Calculated properties

amorphous Al2O3 with 7.2 OH per nm², surface Al atom (bonded to 5 O; 3.2 Å below the surface's top heavy atom; one of 3 alike) / HSE06 ΔSCF on r2SCAN+rVV10 geometries (remark: one small patch, and a learned potential made the glass; the surface is metastable, as it has a lower form) / Al 2p3/2 core-level shift with respect to the substrate line: 0.65 eV